{"formula": "CaO2", "sg": "C2/c", "xc": "BEEF-vdW", "calculated band gap [eV]": 2.92}
{"formula": "KNaCdSnS4", "sg": "I-4", "xc": "revPBE0+SOC", "volume [Å³ per atom]": 28.4}
{"formula": "α-zinc pyrovanadate", "case": "(001) plane strained biaxially by +3%", "xc": "HSE06+BSE", "binding energy of the lowest direct exciton [eV]": 1.267, "energy of the lowest bright exciton [eV]": 2.959, "refractive index at 589 nm with excitons": 2.158}
{"formula": "LiPbSeI", "sg": "R3m", "xc": "r²SCAN", "energy of formation [eV per atom]": -1.05}
{"formula": "Zr6Ta3Ir2Rh", "sg": "Cmmm", "case": "+2.25% biaxial strain in the (100) plane", "xc": "r²SCAN", "lowest optical phonon at the zone centre (negative if imaginary) [cm⁻¹]": 13.16}
{"formula": "HfPt2S3Se3", "sg": "#8", "xc": "HSE06+D3(BJ)", "calculated smallest direct gap [eV]": 1.501, "hole mass (harmonic mean over directions) [m_e]": 0.521}
{"formula": "RbSeO4", "sg": "#2", "case": "lattice fixed to that of KSeO4", "xc": "MACE-MPA-0 (machine-learned potential)", "remark": "without LO-TO splitting", "top optical phonon [cm⁻¹]": 860}
{"formula": "SrIr2P2", "sg": "P3221", "xc": "PBE0-1/3", "calculated band gap [eV]": 1.50}
{"formula": "strontium platinum hydride Sr2PtH4", "sg": "#139", "xc": "GGA-PBEsol", "remark": "doubtful: the k-mesh, or the interpolation on it, may be too coarse", "mean electronic relative permittivity": 9.990}
{"formula": "MgZn6Se6Te", "sg": "R3m", "case": "on the lattice of MgCd6Se6Te", "xc": "HSE06", "calculated smallest direct gap [eV]": 0.905}
{"formula": "cesium potassium bromide CsK2Br3", "sg": "#164", "xc": "HSE06", "calculated smallest direct gap [eV]": 5.456, "hole mass (harmonic mean over directions) [m_e]": 1.539}
{"formula": "TiAl5", "sg": "Cm", "xc": "GGA-PBEsol", "resistivity at 300 K [μΩ cm]": 15.0}
{"formula": "HfCr2SiC4", "sg": "#156", "xc": "optPBE-vdW", "volume [Å³ per atom]": 11.8}
{"formula": "Tl3H2F", "sg": "Immm", "case": "at 1.5 GPa", "xc": "HSE06", "remark": "without LO-TO splitting", "top optical phonon [cm⁻¹]": 627}
{"formula": "Ca3AuAl3Ge2", "sg": "P-62m", "xc": "HISS+SOC", "density of states within about 0.2 eV of the Fermi level [states/eV per atom]": 0.099}
{"formula": "Ta2Nb2CN", "sg": "#156", "case": "(11-20) plane strained biaxially by +2%", "xc": "vdW-DF3-opt1", "volume [Å³ per atom]": 14.0}
{"formula": "NiAs-type aluminum arsenide", "case": "-1% [0001] uniaxial strain", "xc": "BEEF-vdW", "lowest optical phonon at the zone centre (negative if imaginary) [cm⁻¹]": 154.5}
{"formula": "calcium chromium fluoride CaCrF6", "sg": "#148", "xc": "LDA+U", "calculated band gap [eV]": 0.00}
{"formula": "In4AsPSb2", "sg": "#82", "case": "-1% [001] uniaxial strain", "xc": "r²SCAN", "lowest optical phonon at the zone centre (negative if imaginary) [cm⁻¹]": 48.12}
{"formula": "Sc-Zr-Ru-Fe compound ScZrRuFe", "sg": "#216", "case": "(001) plane strained biaxially by -1.5%", "xc": "HSE06", "remark": "without LO-TO splitting", "top optical phonon [cm⁻¹]": 289}
{"formula": "Cs3SO4F", "sg": "#215", "xc": "vdW-DF2", "volume [Å³ per atom]": 23.5}
{"formula": "Cs2H2S", "sg": "#15", "xc": "LDA", "energy of formation [eV per atom]": -0.74}
{"formula": "La3Zn2", "sg": "I4/mmm", "xc": "GGA-PBEsol", "resistivity times mean free path, ρλ (in the basal plane) [10⁻¹⁶ Ω m²]": 13.92, "resistivity times mean free path, ρλ (along c) [10⁻¹⁶ Ω m²]": 34.37, "Poisson's ratio (Hill average)": 0.237, "longitudinal speed of sound in a polycrystal [km/s]": 3.155, "transverse speed of sound in a polycrystal [km/s]": 1.853, "elastic Debye temperature [K]": 204.4}
{"formula": "Sc3As2Se", "sg": "#71", "xc": "OFR2", "volume [Å³ per atom]": 20.0}
{"formula": "Mo3S2SeTe3", "sg": "#8", "case": "at 6 GPa", "xc": "r2SCAN+D3(BJ)", "remark": "without LO-TO splitting", "top optical phonon [cm⁻¹]": 421}
{"formula": "GaAl3AsSb3", "sg": "#38", "case": "at 1 GPa", "xc": "N12", "volume [Å³ per atom]": 26.6}
{"formula": "copper telluride Cu3Te2", "sg": "#99", "xc": "r²SCAN", "density [g/cm³]": 7.549, "mean distance to the nearest neighbour [Å]": 2.620, "lattice constant a [Å]": 4.058, "lattice constant c [Å]": 5.957, "mean distance from the Cu site to its first shell of neighbours [Å]": 2.731}
{"formula": "barium strontium lead oxide BaSrPb2O6", "sg": "#44", "xc": "MACE-MPA-0 (machine-learned potential)", "remark": "without LO-TO splitting", "top optical phonon [cm⁻¹]": 606}
{"formula": "ZrNbCSi", "sg": "#164", "xc": "GGA-PBEsol", "energy of formation [eV per atom]": -0.75}
{"formula": "indium zinc rhodium oxide InZnRhO4", "sg": "#74", "xc": "r2SCAN+rVV10", "mean electron mass [electron masses]": 0.51}
{"formula": "HgSiN2", "sg": "I-42d", "xc": "PET-OMAD-S (machine-learned potential)", "elastic constant C44 [GPa]": 80.90, "Poisson's ratio (Hill average)": 0.354, "longitudinal speed of sound in a polycrystal [km/s]": 5.405, "transverse speed of sound in a polycrystal [km/s]": 2.572, "elastic Debye temperature [K]": 375.2}
{"formula": "hafnium zirconium ruthenium antimonide HfZrRu2Sb2", "sg": "#115", "case": "-1.2% [110] uniaxial strain", "xc": "r²SCAN", "remark": "without LO-TO splitting", "top optical phonon [cm⁻¹]": 201}